DFT results

formula, space group, functional, bulk modulus B_0 [GPa]
rhombohedral Ca1 Si1 Zn2, R-3m, PET-MAD-S 1.6 (machine-learned potential), 52